{"formula": "a-InGaZnO4 at a low density of 5.53 g/cm³", "case": "In atom (bonded to 5 O; to 6 O without the defect; 2.56 Å from the defect) at an O vacancy (charge 0; the missing O was bonded to 3 In and 1 Ga; nearest metals In at 1.5 Å, Ga at 1.8 Å, In at 2.6 Å, In at 2.7 Å and Ga at 3.2 Å)", "xc": "DFT-r2SCAN", "remark": "such values missed their lab check, which had only other elements; a learned potential made the glass; includes a lasting rearrangement of the glass", "¹¹⁵In nuclear quadrupole coupling constant (C_Q) [MHz]": 186, "electric field gradient asymmetry parameter": 0.47}
{"formula": "an adlayer of (CH3)3CN on Mo(321)", "case": "1.67 nm² cell", "xc": "optB88-vdW//rev-vdW-DF2", "remark": "not checked against measurements; a forced packing, past saturation", "coverage-dependent average formation energy per adsorbate, θ = 4.8 nm⁻², relative to CH4, NH3 and H2 in the gas phase [eV]": 1.62, "coverage-dependent average formation energy per adsorbate, θ = 5.4 nm⁻², relative to CH4, NH3 and H2 in the gas phase [eV]": 2.12}
{"formula": "the gas-phase dissociative ionization e⁻ + GaFCl2 → GaCl2⁺ + F + 2 e⁻", "xc": "ωB97M-V//ωB97X-D3(BJ)", "remark": "not checked against measurements", "0 K thermochemical threshold energy [eV]": 13.27}
{"formula": "O adsorbed on clean Al(110), coverage 6.7 nm⁻²", "case": "lateral cell area of 0.90 nm²", "xc": "r²SCAN+rVV10", "remark": "a rebuilt layer, which a real surface needn't reach; from a provisional projection", "O-Al ICOHP (avg.), added O attached to 3 Al [eV]": -5.28, "mean ICOBI per O–Al bond, added O with 3 Al neighbours": 0.52}
{"formula": "bare a-HfO2 slab", "case": "etch step CHF3(g) → CF2 (near the surface, with no covalent bond to it) + F (on 1 Hf) + H (on 1 O) (CHF3 breaking its C-F bond), lateral cell area of 1.19 nm²", "xc": "r²SCAN+rVV10", "remark": "one patch of a glass that a learned potential made", "interatomic F-C distance in the activated complex (bond cleaved by the reaction) [Å]": 1.89, "lower bound on ν‡, the imaginary frequency at the saddle point [cm^-1]": 663}
{"formula": "BAs", "sg": "F-43m", "case": "90° Shockley partial dislocation, Burgers vector 1/6⟨112⟩, line along ⟨110⟩, glide plane (111), core structure: glide set, with the double-period reconstruction, dipole array with cores 17 Å apart", "xc": "HSE06 on r²SCAN geometries", "remark": "this method missed its lab check", "highest occupied electronic state of the two cores, referenced to the bulk valence band edge (bulk E_g = 1.84 eV) [eV]": 0.13, "lowest empty electronic level of the two cores, referenced to the bulk E_v (E_g,bulk = 1.84 eV) [eV]": 0.98}
{"formula": "H-covered AlN(10-10) at a coverage of 4.3 H atoms/nm², starting from the clean surface", "case": "lateral cell area of 0.93 nm²", "xc": "rev-vdW-DF2//r²SCAN+rVV10", "vacuum level shift relative to the unmodified surface, referenced to the electrostatic potential deep in the slab [eV]": 0.37}
{"formula": "4% biaxially tensile-strained free-standing ML 2H-WS2 containing one Nb_W defect", "xc": "DFT-HSE06", "remark": "depends on the cell's size; such values missed their lab check", "(+/0) CTL above the VBM [eV]": -0.24, "(+/0) CTL below the CBM [eV]": 1.62, "Fermi-level position of the +1/0 charge-state transition, with the vacuum level as zero [eV]": -6.12}
{"formula": "pristine Ru(0001)", "case": "reaction HfCl4 → HfCl3* + Cl*, lateral cell area: 1.01 nm²", "xc": "RPBE//r²SCAN+rVV10", "remark": "r2SCAN+rVV10 missed its lab check on barriers; the saddle may be that of another motion", "activation energy from the adsorbed state [eV]": 0.16, "energy of the transition state with respect to the separated reactants [eV]": -0.45}
{"formula": "hydroxylated (101) face of α-cristobalite SiO2 with 4.9 OH nm⁻² present as single silanols", "case": "band of the bend of CH bonded to two C and Ru (mixed with the C-C stretch of CH bonded to two C and Ru; umbrella of CH3 bonded to C; the highest in wavenumber of 5 such; 2 modes per cell) at the reacting site after the step O-H* + Ru(EtCp)(dmpd) → O-Ru(EtCp)* + Hdmpd (dmpd = 2,4-dimethylpentadienyl), lateral cell size 1.6 nm²", "xc": "r²SCAN+rVV10", "remark": "such values missed their lab check in r2SCAN+rVV10; the product may have lower forms", "lowest harmonic normal-mode frequency within the band [cm^-1]": 1394, "harmonic vibrational frequency of the band's highest mode [cm^-1]": 1405}
{"formula": "amorphous In-Ga-Zn oxide (In:Ga:Zn = 1:3:2)", "case": "O atom (bonded to 3 Ga; 2.90 Å from the defect) at interstitial H (charge +1; as a hydroxyl; nearest metals Ga at 2.3 Å, Zn at 2.4 Å, Ga at 3.3 Å, Zn at 3.3 Å and Zn at 3.4 Å)", "xc": "DFT-r2SCAN", "remark": "not checked against measurements; a learned potential made the glass; without the cell's charged background, about 0.2 eV higher per unit of positive charge; with the core hole its sign may differ", "O 1s binding energy shift in the initial-state approximation, relative to the O mean in the pristine film [eV]": 0.34, "initial-state chemical shift of the O 1s XPS binding energy from the same atom's defect-free value [eV]": 0.11}
{"formula": "C-type Y2O3", "case": "H_{i} center, charge +1, C1 symmetry, local vibrational mode: the highest of 3, mainly a stretch of O-H", "xc": "DFT-r2SCAN", "remark": "rough, as the stretch pulls hard on its neighbours", "mode frequency (harmonic) [cm^-1]": 3273, "ω_harm (defect H → D) [cm^-1]": 2385, "harmonic frequency ω with an O atom 0.99 Å away from the defect's H labeled as ¹⁸O instead of ¹⁶O [cm^-1]": 3262}